## Cr3Nb3C in Fd-3m
PET-OMat-S (machine-learned potential) results
enthalpy of formation: -0.18 eV/atom

## Ga2In2Mg7(100) slab in C2/m, thickness t = 10.3 Å
r²SCAN results
remark: doubtful
electronic density of states near the Fermi level (within about 0.2 eV): 0.407 states/eV per atom